ZrTaIrSi2 (F222, orthorhombic)
functional: MACE-MPA-0 (machine-learned potential)
highest zone-centre vibration of the computed cell: 495.2 cm⁻¹

CsRb3TeSe (I212121, orthorhombic)
functional: HSE06 hybrid DFT
highest zone-centre vibration of the computed cell: 94.01 cm⁻¹
energy of mixing from CsRb3Te2 and CsRb3Se2 in the P-4m2 structure: 5.745 meV/atom

Ti2C (P-3m1, trigonal)
functional: SevenNet-0 (machine-learned potential)
highest zone-centre vibration of the computed cell: 627.1 cm⁻¹

LaSO3Cl (P21/m, monoclinic)
functional: r2SCAN+D3(BJ)-ATM
highest zone-centre vibration of the computed cell: 1013 cm⁻¹

LuAlBr2Cl4 (P1)
functional: r2SCAN+D3(BJ)
highest zone-centre vibration of the computed cell: 355.9 cm⁻¹
energy of mixing from LuAlCl6 and LuAlBr6 in the C2 structure: 2.101 meV/atom

SrIBr (Pnma)
functional: r2SCAN meta-GGA
highest zone-centre vibration of the computed cell: 134.6 cm⁻¹

Lu3ScB8 (P6/mmm, hexagonal)
functional: r2SCAN meta-GGA
remark: doubtful
highest zone-centre vibration of the computed cell: 746.9 cm⁻¹

BeCdSn2SbAs3 (Cm)
functional: r2SCAN meta-GGA
highest zone-centre vibration of the computed cell: 475.9 cm⁻¹
energy of mixing from BeCdSn2As4 and BeCdSn2Sb4 in the I-42m structure: 14.09 meV/atom